Cr2IBr5, sheet by vdW-DF2 (remark: doubtful: it includes the strain energy of another functional's geometry) → alloy formation energy referenced to the corresponding CrI₃ and CrBr₃ sheets 3.581 meV atom⁻¹
CrIBr₂, nanosheet by r2SCAN (remark: doubtful: it includes the strain energy of another functional's geometry) → alloy formation energy referenced to the corresponding CrI₃ and CrBr₃ sheets 6.422 meV atom⁻¹